When adsorbed CH3 on Ru(0001) with preadsorbed O at 5.9 atoms/nm² (periodic surface cell of 1.02 square nanometres) is calculated with rev-vdW-DF2 (remark: this method missed its lab check on clean surfaces), the Ead (negative = bound) is -2.15 eV and the change in adsorption energy relative to the clean surface (positive = weaker binding) is 0.33 eV.
We ran DD-r2SCAN on an Au dopant on a Si site in 3C-carborundum (F-43m, cubic) (spin magnetic moments of 2 and 3 μB in charge states +1 and 0, respectively) and found that its trap level Et − Ev (0/+) is 0.66 eV and its trap depth Ec − Et (0/+) is 1.94 eV.
When CoSi (cobalt monosilicide) (P2_13, cubic) (B20 structure, (001)[110] slip system sheared, remaining stresses relaxed) is calculated with RPBE (remark: not checked against measurements), the engineering shear strain at peak shear stress is 24.5 %.
We ran r2SCAN-D4/SMD//B3LYP-D4 on Ta–O bond cleavage in TaO(OH)2-OTaO(OH)2 (a cluster model of Ta2O5) by OH⁻ in aqueous solution (extra explicit H2O: 2, etchant: 1 mol/L, reaction type: hydrolysis) (remark: this method missed its lab check; in ωB97M-V/SMD it lies below a neighboring minimum, so is no barrier from that side; includes the metal's uptake of water; the metal may hold too few waters; forms with a further bridge, which can be much lower, were left out) and found that its TS Gibbs energy relative to the separated reactants at 25 °C (Ta-O breaks, H transfers) is -77.2 kJ/mol.
When an unsupported 1.13-nm-thick nanosheet with (110) faces, made of CoSi2 (cobalt disilicide) (Fm-3m, cubic) (6 atomic planes, ordered array of 5 H adatoms per nm² on the upper surface) is calculated with RPBE on rescaled r2SCAN geometries (remark: this method missed its lab check on elements' work functions), the WF (avg. of top and bottom faces) is 4.74 eV.
We ran HSE06 on r2SCAN geometries on the 36 Zn atoms in amorphous multicomponent oxide with In, Ga and Zn cations in a mole ratio of 1:1:2 (pristine, quenched model 7) (remark: such values missed their lab check; a learned potential made the glass) and found that its mean absolute ⁶⁷Zn quadrupolar coupling constant C_Q over all sites is 25.3 MHz and its mean absolute ⁶⁷Zn quadrupolar coupling constant C_Q over the 33 sites coordinated by 4 O atoms is 24.9 MHz.
When the reaction tmeda* → CH3N(CH3)CH2CHN(CH3)CH3* + H* on Al-terminated NiAl(100) (tmeda: tetramethylethylenediamine) is calculated with optB88-vdW//rev-vdW-DF2 (remark: not checked against measurements), the ΔE_rxn (species adsorbed separately) is -0.73 eV.
We ran PBE0-D3(BJ)//ωB97X-D3(BJ) on MoI4 + H2O2 → Mo(OOH)I3 + HI (gas-phase protonolysis) (remark: the same calculation in ωB97M-V missed its lab check on transition metals' reaction enthalpies) and found that its ΔH of reaction at 298 K is 18.3 kJ/mol.
We ran r2SCAN+rVV10 on the band of the Hf-O stretch of OH bonded to two Hf (mixed with the antisymmetric Hf-O stretch of O bonded to three Hf and Mo; one mode per cell) at the reacting site after the step O-H* + MoF6 → O-MoF5* + HF on hydroxylated (-111)-oriented monoclinic HfO2 surface with 2.3 × 10¹⁴ terminal and 2.3 × 10¹⁴ bridging OH per cm² (slab model with a cell area of 1.3 nm²) (remark: not checked against measurements; other bonds also changed, which the equation doesn't show; the product may have lower forms; less sure, as it couples to atoms that were held) and found that its surface-normal component of the infrared intensity per cell is 0.0 km/mol.
When a Zn atom (bonded to 4 O; 3.47 Å from the defect) at an O vacancy with one H 4.2 Å away (charge +1; as H on metal; the missing O was bonded to 3 In and 1 Zn; the metals nearest to the vacant site are In at 2.0 Å, In at 2.3 Å, In at 2.5 Å, Zn at 2.6 Å and Zn at 2.6 Å) in a-In-Zn-O (cation ratio In:Zn = 1:1) is calculated with HSE06 on r2SCAN geometries (remark: such values missed their lab check; a learned potential made the glass), the ⁶⁷Zn quadrupole coupling constant (C_Q) is 22.3 MHz.
We ran HSE on the Pt interstitial in zincblende gallium(III) arsenide (charge +1, spin 1/2, about C1 symmetry, nucleus: Ga with 4 As at 2.44 to 2.46 Å, 2.44 Å from the atom with the most spin) and found that its Voronoi spin population of the atom is -0.001 electrons, its site-projected net spin of s character (PAW sphere) is -0.003 electrons, its site-projected net spin of p character (PAW sphere) is -0.008 electrons and its d-projected spin magnetization within the atom's PAW sphere is 0.006 electrons.
We ran binary-encounter-Bethe (BEB) theory on G0W0 levels//ωB97X-D3(BJ) on gaseous Ge(vinyl)3 (name: trivinylgermanium) (remark: not checked against measurements) and found that its total electron impact ionisation cross-section at 8 eV is 0.180 Å², its total electron impact ionisation cross-section at 10 eV is 0.561 Å², its total electron impact ionisation cross-section at 12 eV is 1.78 Å², its total electron impact ionisation cross-section at 15 eV is 4.18 Å², its total electron impact ionisation cross-section at 20 eV is 8.59 Å² and its total electron impact ionisation cross-section at 30 eV is 14.8 Å².
When a pair made of a F dopant on an O site and a Mg dopant on an Al site in rhombohedral lanthanum aluminum oxide (R-3c, rhombohedral) (lowest-energy structure taken separately for each charge) is calculated with HSE (remark: rough, as the host's stress is far from linear; the supercell may bias an open shell's anisotropy; not checked against measurements), the formation energy change ΔE_form at the VBM for defect charge +1 and a -1.5% hydrostatic change in cell volume is 146 meV, the formation energy change ΔE_form at the VBM for defect charge +1 and a +1.5% hydrostatic change in cell volume is -149 meV, the formation enthalpy change of the defect in charge state +1 with +2% equibiaxial strain in the (001) plane, Fermi energy at the valence-band edge is -336 meV, the formation energy at -1% strain under [100] uniaxial stress relative to the unstrained crystal, charge state +1, energetically most favourable orientation, Fermi level at the valence band maximum is 126 meV and the formation energy at +1% strain under [100] uniaxial stress relative to the unstrained crystal, charge state +1, energetically most favourable orientation, Fermi level at the valence band maximum is -3 meV.
When the aqueous conversion of [La(C2H3O2)(OH)(H2O)7]⁺ (tricapped trigonal prismatic, singlet, ligand bound by 1 carboxyl O) to [La(C2H3O2)(OH)(H2O)4]⁺ (capped octahedral, singlet, ligand bound by 2 carboxyl O) (balanced by liquid water; ligand, in any protonation state: acetate) is calculated with ωB97M-V/SMD//B3LYP-D4 with 12 explicit outer waters and a learned potential's vibrations (remark: not checked against measurements; unsure by about 10 kJ/mol), the standard Gibbs energy change at 25 °C is 31.0 kJ/mol.
We ran LAK on r2SCAN geometries on an O atom (bonded to 4 In; to 3 In without the defect; 2.53 Å from the defect) at interstitial H (charge -1; as H on metal; nearest metals In at 1.7 Å, In at 3.1 Å, In at 3.1 Å, In at 3.2 Å and In at 3.5 Å) in glassy In2O3 (remark: such values missed their lab check; a learned potential made the glass; usually not the lowest form at this charge; includes a lasting rearrangement of the glass) and found that its ¹⁷O quadrupolar coupling constant C_Q is 1.58 MHz.
We ran collision-limit rate theory on ωB97M-V//ωB97X-D3(BJ) on the gas-phase ligand exchange ScCp2Cl + Si2H6 → ScHCp2 + SiH3SiH2Cl (remark: not checked against measurements; no saddle was found, and the real rate may be far lower) and found that its upper bound on log₁₀(k∞/k_coll) at 100 °C is -17.2, its upper bound on log₁₀(k∞/k_coll) at 200 °C is -13.4, its upper bound on log₁₀(k∞/k_coll) at 300 °C is -11.0 and its upper bound on log₁₀(k∞/k_coll) at 400 °C is -9.2.
We ran HSE on a pair made of a Mg dopant on a Si site and the Li interstitial in quartz (silicon dioxide) (P3_221, trigonal) (charge +1, spin 1, about C2 symmetry, nucleus: Li with 4 O at 1.89 to 2.04 Å and 1 Mg at 2.58 Å, part of the defect, 4.06 Å from the atom with the most spin) (remark: the ground state is unsure) and found that its ⁷Li A-tensor eigenvalue with the smallest absolute value is 0.45 MHz, its intermediate-magnitude principal value of the ⁷Li hyperfine tensor is -0.47 MHz and its ⁷Li principal hyperfine coupling constant of largest magnitude is -0.49 MHz.
When a pair made of a C dopant on a N site and a Ga dopant on an Al site in wurtzite aluminium nitride (P6_3mc, hexagonal) (q = 0, S = 1/2, approximately C1 symmetry) is calculated with HSE, the total aluminum spin population is 0.14 electrons, the total carbon spin population is 0.62 electrons, the total gallium spin population is 0.00 electrons and the total nitrogen spin population is 0.25 electrons.
We ran r2SCAN-D4/SMD//B3LYP-D4 on Ge–Ge oxidation in Ge(GeH3)(OH)F–GeH3 (Ge cluster model) by CH3CO3H(aq) (explicit solvation by 3 extra waters, 1 molar etchant, oxidation in more than one elementary step) (remark: this method missed its lab check; the change with temperature is unreliable; B3LYP-D4 and ωB97M-V disagree, so the saddle may be misplaced; ωB97M-V's barriers for Ge and SiGe are far above those from measured etch rates) and found that its log10(k_Eyring/s⁻¹) per bond at 80 °C with 1 mol/L etchant is 4.0.
When an ordered monolayer of the carboxylic acid C5H10O2 (R-COOH → RCOO* + H*, R = butyl, H* on a surface anion) on bare wurtzite ZnO(10-10) (packing density 4.47 molecules/nm², 3 per supercell) is calculated with rev-vdW-DF2 (remark: this kind of calculation missed its lab check; such changes were mostly too negative), the work function shift ΔΦ on coating (vacuum-level step, excluding band bending) is -0.62 eV.
When the reaction Sc(N(CH3)2)3* → Sc(CH3NCH2)(N(CH3)2)2* + H* on Sc/Si-terminated ScSi(010) (axes c < a < b) is calculated with rev-vdW-DF2 (remark: this method puts whole depositions too far uphill), the ΔE_rxn (species adsorbed separately) is -0.55 eV.
When the gas-phase abstraction Rh(Me-amd)(CO)2 + OH → Rh(CH3NC(CH2)NCH3)(CO)2 + H2O (Me-amd: N,N'-dimethylacetamidinate) is calculated with transition-state theory with Eckart tunneling on ωB97M-V//ωB97X-D3(BJ) (remark: not checked against measurements; overstated, as the saddle lies below the reactants), the base-10 logarithm of the high-pressure-limit probability of reaction per collision at 100 °C is -1.5, the base-10 logarithm of the high-pressure-limit probability of reaction per collision at 200 °C is -2.3 and the base-10 logarithm of the high-pressure-limit probability of reaction per collision at 300 °C is -2.8.
We ran r²SCAN on a Zn atom (bonded to 4 O; 2.61 Å from the defect) at interstitial H (charge -1; as H on metal; nearest metals Zn at 1.7 Å, Zn at 1.7 Å, Zn at 2.6 Å, In at 2.6 Å and In at 3.3 Å) in a-In-Zn-O (cation ratio In:Zn = 1:5) (remark: not checked against measurements; a learned potential made the glass; usually not the lowest form at this charge; without the cell's charged background, about 0.2 eV higher per unit of positive charge; with the core hole its sign may differ) and found that its Zn 1s XPS binding energy shift (initial-state approximation) referenced to the mean of all Zn sites in the defect-free film is 0.12 eV and its change in the atom's initial-state Zn 1s binding energy on introducing the defect is 0.08 eV.
We ran rev-vdW-DF2 on the dissociation of adsorbed HCOOH into adsorbed HCOO and H on Rh(211) with 1.7 preadsorbed Cp ligands per nm² (periodic surface cell of 1.78 square nanometres) (remark: this method missed its lab check on clean surfaces' barriers; the search may have missed a lower arrangement of the layer; the clean surface's cell may differ in width) and found that its change in transition-state energy from the clean surface, with both energies relative to the gas is -0.08 eV.
We ran r²SCAN on vacancy-mediated migration of Ni in HfB2 (hafnium diboride) (P6/mmm, hexagonal) (Hf-site substitutional–vacancy pair, vacancy also on the Hf site) and found that its q_Bader(Ni) at the transition state is 0.00 e, its local magnetic moment on Ni in the transition state is 0 μB, its relaxation volume ΔV_rel at the transition state is 0.4 Å^3, its minimum Ni-B distance at the transition state is 2.12 Å and its minimum Ni-Hf distance at the transition state is 2.60 Å.
We ran rev-vdW-DF2 on gaseous Er(C2H12B2N)3(thf) (C2H12B2N has SMILES [BH3-][N+]([BH3-])(C)C) (from the crystal with space group Pca21, 8 formula units per primitive cell, an ordered model of a disordered crystal) and found that its molecular dipole moment is 4.18 D, its d_avg(Er–O) is 2.455 Å and its d_avg(Er–B) is 2.752 Å.
When the N PKA in BN (boron nitride) (hexagonal BN structure, bonded to 3 B, 192-atom cell at 0 K, at r2SCAN+rVV10's lattice, kicked about 3° off [10-10], 57° from pointing at a bonded neighbour, on a line that passes 0.1 Å from the B atom 2.9 Å ahead, one trajectory after a recoil of 32.6 eV) is calculated with PBEsol on r2SCAN geometries (remark: not checked against measurements), the total formation energy of the relaxed residual defects is 9.43 eV.
We ran TASK on interstitial H near the interface of pseudomorphic Ge on Si(001) (6.8 Å into the Si from interface 1, bonded to 2 Si at charge +1, bonded to 1 Si at charge -1) (remark: one site in one model; shallow levels aren't counted) and found that its most stable charge state over the full Ge bandgap is -1 e.
When Hf on Si's site near the interface of HfO2 on Si(001) (2.7 Å into the Si from interface 2, the lower (001) face of Si against HfO2, at a site bonded to 4 Si, Fermi level at the VBM of Si, against hcp Hf and Si) is calculated with r²SCAN (remark: one site in one model; not checked against measurements), the formation energy of the defect with charge q = -1 is 3.07 eV.
We ran r²SCAN on interstitial H in GaAl3P4 (P-43m) (an ordered alloy) and found that its d_min(H–P), q = +1 is 1.41 Å and its d_min(H–Al), q = -1 is 1.95 Å.
When an O atom (neighbours In at 2.15 Å (which has 5 O), In at 2.17 Å (5 O), In at 2.27 Å (6 O), In at 2.38 Å (6 O); 2.65 Å from the defect) at an O vacancy (charge +2; the missing O was bonded to 4 In; nearest metals In at 2.2 Å, In at 2.4 Å, In at 2.5 Å, In at 2.8 Å and Zn at 3.3 Å) in amorphous In-Ga-Zn oxide (In:Ga:Zn = 3:1:1) (1 eV broadening, energy scale calibrated to ZnO's measured peak) is calculated with r2SCAN with half a core hole (remark: such values missed their lab check; a learned potential made the glass; includes a lasting rearrangement of the glass), the E_onset (O K-edge, σ = 0.25 Mb) is 531.26 eV, the centre of gravity of the oxygen K-edge X-ray absorption spectrum over 528–548 eV is 537.88 eV, the energy position of peak 1 of 2 in the O K-edge X-ray absorption near-edge structure is 534.1 eV and the E_peak (O K-edge XAS, 2nd of 2 peaks) is 539.1 eV.
When trisilylamine adsorbed on bare bixbyite Y2O3(111) (coverage 0.52 per nm², intact) is calculated with RPBE-D3//r2SCAN+rVV10 (remark: not checked against measurements; at best metastable, as a reacted form is lower in r2SCAN+rVV10), the energy of adsorption, negative when adsorption is favorable is -1.51 eV.